First-principles data

At the PBEsol level, the (100) surface of PtPdSi (space group I-4m2) (10.1 Å film) shows a mean NN distance of 2.414 Å, a film thickness t from the outermost nuclear positions of 8.079 Å and a separation of the closest pair of atoms of 2.385 Å.